Computed values

SnS (#156), -0.75% equibiaxial strain in (0001)
functional: HSE
calculated E<sub>g</sub> (direct): 1.965 eV
experiment: unstrained SnS (orthorhombic, Pnma): smallest direct gap 1.3 eV (bulk)